Calculated properties

Q: What does r2SCAN give for Sc3Ni [Immm]?
A: The interband ε2 (3 eV) is 11 and the interband ε2 (5 eV) is 5.5.

Task: estimate the r²SCAN+U result for YbFe2O4 [C2/m].
Answer: interband ε2 (3 eV) 0.61 and interband ε2 (5 eV) 3.0